La16In15IrO48 (P-1) by r2SCANh => calculated bandgap energy 2.8 eV